Computed values

Compound	Case	Theory	Remark	Shortest nonbonded distance from adsorbate H to surface Cl [Å]
W(NtBu)2(NMe2)2 adsorbed on Ge(100)-(2×1), with one Cl on each dimer atom	coverage 0.39 per nm², intact	r2SCAN+rVV10	the gap nearly closes, so it's sensitive to the cell and method	2.81